At the PBEsol on HSE06 geometries level, a Mn atom occupying a Hf lattice site in hafnium zirconate (space group Pc, #7) (polar orthorhombic phase, Hf and Zr in alternate (001) planes, charge 0, spin 3/2, about C1 symmetry, nucleus: Mn with 6 O at 1.85 to 2.06 Å, part of the defect and with the most spin) (remark: not checked against measurements) shows a ⁵⁵Mn NQCC (eQV_zz/h) of 7.82 MHz.